Simulation summary

compound; symmetry; functional; computed band gap [eV]
monoclinic AgI₄Sb; P2/c; HSE06; 2.0
rhombohedral AsCa₃Ga₄; R3̄m; r2SCAN; 0.0
monoclinic BiO₆Sr₂Ta; P2₁; DD-r2SCANH with spin-orbit coupling; 4.8
rhombohedral P₂S₆Sn₂; R3̄; HSE06; 2.1
cubic Ir₄La₃Zn₄; I4̄3m; PBE; 0.0
MgAl2Si2; I-42d; DD-r2SCANH; 0.4
monoclinic Li₂S₃U; C2/m; r2SCAN; 0.0
cubic F₆GaTl₃; Fm3̄m; r2SCAN; 3.5
Bi2ZnPdO6; C2/c; r2SCAN; 0.9
orthorhombic Br₃FK₂Pd; Amm2; HSE06; 2.4
AcBiO2Se; Cm; HSE06; 2.3
Ag2ZnTeI2; P3m1; r2SCAN+rVV10; 1.3
MgCd2MoO6; R3; HSE06; 3.2
wolframite-type GaNbO₄; -; HSE06; 4.7
bertrandite Be₄H₂O₉Si₂; -; HSE06; 7.9
tetragonal BiTe₂; P4/nmm; r2SCAN+rVV10; 0.0
cubic Ir₂Se₄Zn; Fd3̄m; HSE06; 1.6
trigonal O₈S₂Zr; P3̄m1; HSE06; 5.5
trigonal CaH₂O₂; P3̄m1; HSE06; 6.1
Ruddlesden-Popper Ba₂O₄Sn; I4/mmm; r2SCAN+rVV10; 3.5
hexagonal BeN₂Zr; P6₃/mmc; r2SCAN; 1.9
monoclinic Se₃Ti; P2₁/m; r2SCAN+rVV10; 0.2
tetragonal Cl₂KTl; P4/mmm; DD-r2SCANH with spin-orbit coupling; 5.1
tetragonal BaPtSe₂; P4/mbm; r2SCAN; 0.9